DFT results

Q: What does r2SCAN+rVV10 give for CuGaTiTe3 (P21/m)?
A: The 3d orbital population per Cu atom (occupied states) is 9.8, the copper 3d band centre (filled states only, Fermi level at zero) is -3.24 eV, the 4s orbital population per Ga atom (occupied states) is 1.8, the gallium 4s band centre (filled states only, Fermi level at zero) is -4.87 eV, the 4p orbital population per Ga atom (occupied states) is 1.3 and the 3d orbital population per Ti atom (occupied states) is 2.8.

Q: What does r2SCAN+U+rVV10 give for the lead tin vanadium chloride PbSnVCl6 (P-31c, no. 163)?
A: The 6s orbital population per Pb atom (occupied states) is 2.0, the centroid of the occupied Pb 6s PDOS (E_VBM = 0) is -7.37 eV, the 6p orbital population per Pb atom (occupied states) is 1.2, the 5s orbital population per Sn atom (occupied states) is 2.0, the centroid of the occupied Sn 5s PDOS (E_VBM = 0) is -5.56 eV and the 5p orbital population per Sn atom (occupied states) is 1.3.

Q: What does r2SCAN give for the Ti-Cr-Au compound Ti2CrAu (P4/mmm, no. 123)?
A: The 3d orbital population per Ti atom (occupied states) is 2.9, the titanium 3d band centre (filled states only, Fermi level at zero) is -1.73 eV, the 3d orbital population per Cr atom (occupied states) is 5.3, the chromium 3d band centre (filled states only, Fermi level at zero) is -1.54 eV, the 5d orbital population per Au atom (occupied states) is 9.5 and the gold 5d band centre (filled states only, Fermi level at zero) is -5.55 eV.

Task: estimate the r2SCAN result for Na4TlCe3S8 (R-3m).
Answer: 3p orbital population per S atom (occupied states) 4.8 and sulfur 3p band centre (filled states only, Fermi level at zero) -2.56 eV

Task: estimate the r2SCAN result for the Rh-Pd-Pt compound Rh2PdPt3 (P4/mmm, no. 123).
Answer: 4d orbital population per Rh atom (occupied states) 8.1, rhodium 4d band centre (filled states only, Fermi level at zero) -2.89 eV, 4d orbital population per Pd atom (occupied states) 9.2, palladium 4d band centre (filled states only, Fermi level at zero) -2.75 eV, 5d orbital population per Pt atom (occupied states) 8.9 and platinum 5d band centre (filled states only, Fermi level at zero) -3.59 eV

Task: estimate the r2SCAN result for the lanthanum europium palladium silicide LaEuPd4Si4 (P4/mmm, no. 123).
Answer: 4f orbital population per Eu atom (occupied states) 6.7, europium 4f band centre (filled states only, Fermi level at zero) -0.40 eV, 4d orbital population per Pd atom (occupied states) 9.2, palladium 4d band centre (filled states only, Fermi level at zero) -3.71 eV, 3p orbital population per Si atom (occupied states) 2.8 and silicon 3p band centre (filled states only, Fermi level at zero) -3.31 eV

Q: What does r2SCAN+rVV10 give for SnGeS4 (C2/m)?
A: The 5s orbital population per Sn atom (occupied states) is 1.2, the centroid of the occupied Sn 5s PDOS (E_VBM = 0) is -7.74 eV, the 5p orbital population per Sn atom (occupied states) is 2.0, the 4s orbital population per Ge atom (occupied states) is 1.2, the centroid of the occupied Ge 4s PDOS (E_VBM = 0) is -8.91 eV and the 4p orbital population per Ge atom (occupied states) is 2.2.

Q: What does r2SCAN give for the Fe-Co compound Fe5Co3 (C2/m, no. 12)?
A: The 3d orbital population per Fe atom (occupied states) is 6.7, the iron 3d band centre (filled states only, Fermi level at zero) is -2.92 eV, the 3d orbital population per Co atom (occupied states) is 7.8 and the cobalt 3d band centre (filled states only, Fermi level at zero) is -2.91 eV.